We ran PET-OMat-S (machine-learned potential) on monoclinic ZrVC (space group P21/m) and found that its volume is 14.4 Å³/atom.
We ran SevenNet-0 (machine-learned potential) on orthorhombic Pd3O4 (space group Cmmm) (remark: doubtful: it relaxed to a cell whose proportions differ from the given one's by over 8%) and found that its volume is 12.1 Å³/atom.
We ran DD-RSH-CAM on monoclinic BiSbTe2Br2 (space group Pm) and found that its theoretical band gap is 1.53 eV.
We ran r2SCAN on tetragonal Fr2MgH4 (space group I4/mmm) (remark: without LO-TO splitting) and found that its highest zone-center phonon is 1066 cm-1.
We ran vdW-DF-cx on orthorhombic RaAg2Cl6 (space group Immm) and found that its density of states within about 0.2 eV of the Fermi level is 0.435 states/eV per atom.
When rhombohedral Mg5C (space group R-3m) is calculated with rVV10, the bulk modulus is 37 GPa.
When B3PSb2 (space group P3m1) is calculated with HSE06, the volume is 15.7 Å³/atom.
When NaLi2Ag3C6 (space group R32) is calculated with PBEsol, the hole mass (harmonic mean over directions) is 1.334 m_e, the shear modulus (Hill average) is 15.90 GPa, the Young's modulus (Hill average) is 41.62 GPa, the highest zone-centre vibration of the computed cell is 1979 cm⁻¹, the energy of mixing from LiAgC2 and NaAgC2 in the P-6m2 structure is 1.557 meV/atom and the Poisson's ratio (Hill average) is 0.309.
When tetragonal MgCuNi2C (space group P4/mmm) is calculated with PBEsol, the volume is 11.1 Å³/atom.
We ran r2SCAN on rhombohedral CoIr3Sb4Se4 (space group R3) (remark: without LO-TO splitting) and found that its highest zone-center phonon is 257 cm-1.
When CsTaO3 (space group Cmmm) is calculated with HSE06, the volume is 14.8 Å³/atom.
We ran PET-OMat-S (machine-learned potential) on monoclinic Hg2CdSeTe2 (space group Cm) and found that its lowest optical phonon at the zone centre (negative if imaginary) is 23.21 cm⁻¹, its mean lattice thermal conductivity at 300 K is 0.929 W/(m K) and its mean lattice thermal conductivity at 300 K with a single isotope of each element is 0.931 W/(m K).
We ran AM05 on tetragonal Zr2AgAl (space group I4/mmm) and found that its lowest optical phonon at the zone centre (negative if imaginary) is 122.1 cm⁻¹.
We ran SevenNet-0 (machine-learned potential) on CsZnTlF4 (space group I4mm) (+3% uniaxial strain along [001]) and found that its volume is 19.7 Å³/atom.
We ran TM on Heusler MgYZn2 and found that its formation energy is -0.31 eV/atom.
When SrFe2C2 (space group I4/mmm) is calculated with PBEsol (remark: without LO-TO splitting), the highest zone-center phonon is 624 cm-1.
When Mg2BN2Cl (space group C2/c) is calculated with WC, the formation energy is -1.33 eV/atom.
When monoclinic NiAgCu3Al2 (space group Cm) is calculated with r2SCAN, the mean distance from Ag to its 13 nearest neighbours is 2.758 Å and the mean distance from Ni to its 13 nearest neighbours is 2.692 Å.
We ran r2SCAN on ZrRhPdAl (space group F-43m) and found that its density is 8.443 g/cm³, its mean distance to the nearest neighbour is 2.755 Å, its lattice constant a is 6.363 Å and its mean distance from the Rh site to its 8 nearest neighbours is 2.755 Å.
We ran r2SCAN on LaO2 (space group Amm2) and found that its theoretical band gap is 2.84 eV.
We ran r2SCAN+D3(BJ) on trigonal HfZr2S2Se4 (space group P3m1) (pressure: 1.5 GPa) and found that its lowest optical phonon at the zone centre (negative if imaginary) is 25.19 cm⁻¹.
When rhombohedral Cd4SnTe5 (space group R-3m) (same cell size and shape as Pb4SnTe5) is calculated with r2SCAN, the mean distance to the nearest neighbour is 3.208 Å and the mean distance from the Cd site to its 6 nearest neighbours is 3.243 Å.
When monoclinic Mg3PCl3 (space group Pm) is calculated with HSE06, the theoretical band gap is 2.85 eV.
We ran r2SCAN on tetragonal Al5Y (space group P4/mmm) and found that its density is 3.280 g/cm³, its mean distance to the nearest neighbour is 2.784 Å, its lattice constant a is 3.498 Å, its lattice constant c is 9.262 Å and its mean distance from the Al site to its first shell of neighbours is 2.963 Å.
We ran LDA on cubic Rb2SrOsO6 (space group Fm-3m) (remark: doubtful) and found that its mean electronic relative permittivity is 4.372 and its long-wavelength refractive index (mean over directions) is 2.091.
When monoclinic Sr6AsN (space group C2/m) is calculated with r2SCAN, the mean distance from the As site to its 6 nearest neighbours is 3.079 Å.
We ran MACE-MPA-0 (machine-learned potential) on tetragonal IrPdGe4 (space group P4/mmm) and found that its bulk modulus is 115 GPa.
When orthorhombic W3Mo3Al2 (space group Pmm2) is calculated with r2SCAN, the density of states within about 0.2 eV of the Fermi level is 0.419 states/eV per atom.
When tetragonal In2GaAl2As5 (space group I-4m2) is calculated with HSE06, the theoretical smallest direct gap is 1.328 eV.
We ran HSE06 on tetragonal Rh2CdIn (space group P4/mmm) and found that its volume is 16.3 Å³/atom.
When orthorhombic In2Al2NP3 (space group Pmm2) (-3% axial strain in the [010] direction) is calculated with GFN1-xTB (tight binding) (remark: without LO-TO splitting), the highest zone-center phonon is 469 cm-1.
We ran r2SCAN+SOC on Ti2Co (space group I4/mmm) (at 4 GPa) and found that its magnetic moment is 0.18 μB/atom.